Calculated properties

Formula & Symmetry & Case & Functional & Remark & Step dipole per period along the edge (positive values lower the work function) [D] \\
\hline
cubic W & Im$\bar{3}$m & [$\bar{1}$11]-oriented step edge on the (211) face, obtained from the unreconstructed stepped (312) surface with single-layer steps and 6.7 Å terraces & GGA-PBEsol & such dipoles came out smaller than the few measured ones & -0.048 \\